Calculated properties

Crystal  Symmetry  Case  Theory  Remark  Result
CH$_3$CCH$_2$ on Mo(110)  -  -  RPBE//rev-vdW-DF2  the same calculation in rev-vdW-DF2 missed its lab check; some starts fell apart, so it may be short-lived  formation energy w.r.t. CH$_4$(g) + H$_2$(g) 2.50 eV
a-SiO$_2$ with an OH site density of 4.1 sites/nm²  -  reaction [C2H3O2]* + Ta(NMe2)5 → NMe2* + [C2H3O2]Ta(NMe2)4 (Ta(NMe2)5 = pentakis(dimethylamido)tantalum) at a full inhibitor layer of acetic acid (bound by AcOH + OH* → C2H3O2* + H2O; 3.4 per nm²), less one molecule per cell,, surface cell area 1.45 nm²  HSE06-D3(BJ)//r2SCAN+rVV10  not checked against measurements; one patch of a glass that a learned potential made; the separated products may be too high; the slab has a lower form  ΔE$_{rxn}$ (separated reactants → separated products) -0.31 eV
Ru(cyclo[CCHCHCHCHCH])(chd) adsorbed on Ru(10-15)  -  chd: 1,3-cyclohexadiene  rev-vdW-DF2  this method missed its lab check  formation energy E$_f$ with respect to solid ruthenium and gaseous CH$_4$ and H$_2$ 8.39 eV
amorphous oxide with a metal composition of In:Ga:Zn = 2:2:1  -  O atom (bonded to 2 In and 1 Ga at 1.84 to 2.22 Å), quenched sample no. 6, free of defects  LAK on r2SCAN geometries  such values missed their lab check; a learned potential made the glass  ¹⁷O quadrupole coupling C_Q (eQV_zz/h) 4.69 MHz
SiH2Cl2 adsorbed on bare Rh(111)  -  coverage 1.01 per nm², reacted: split into SiCl2 (on Rh) and 2 × H (on Rh), 2 Si-H bonds opened  r2SCAN+rVV10  -  total Bader charge of the atoms originally in the adsorbate 0.32 e; adsorbate-induced work function change 0.04 eV
Sc-doped wurtzite AlN with Sc on 41.7% of cation sites  -  fully relaxed Al$_{28}$Sc$_{20}$N$_{48}$ supercell, one special quasi-random structure  DFT (PBEsol)  -  clamped static relative permittivity perpendicular to the c axis 10.35; ε$_{33}$^S (static) 15.42
a shorted capacitor of tetragonal (P4mm) KNbO3 (001) between Co-ended CoAl(001) electrodes  -  17 cation planes thick, ending in KO, CsCl-type CoAl strained to fit the film, abrupt single-domain model, at the interface that the polarization points toward  r2SCAN+rVV10  not checked against measurements  interface distance d from the film's terminal cations to the electrode's first atomic layer 2.26 Å; interface-plane rumpling on the electrode side 0.24 Å; net Bader charge on the half of the electrode adjacent to the interface 1.14 e/nm²; mean QTAIM charge of the outermost O atoms in the film -1.17 e; height of the film's outermost O atom relative to its last cation plane 0.21 Å
CoSi2  Fm-3m  free-standing 0.6 nm diameter [100] nanowire, 12 atoms per repeat, as Co4Si8  PBEsol on rescaled r2SCAN geometries  not checked against measurements; partly reconstructed from the ideal cut  excess energy with respect to bulk at 0 K 1.172 eV per atom; surface excess energy based on nominal area at 0 K 2.25 J/m^2